Q: What does optB88-vdW//rev-vdW-DF2 give for CH3CH2I on CH2CHCH2-precovered Ru(0001) (2.9 CH2CHCH2/nm²) (periodic surface cell of 1.02 square nanometres) (remark: the same calculation in rev-vdW-DF2 missed its lab check on clean surfaces)?
A: The adsorbate binding energy (negative = attractive) is -1.19 eV and the coverage-induced change in adsorption energy from the clean surface (positive if weaker) is 0.21 eV.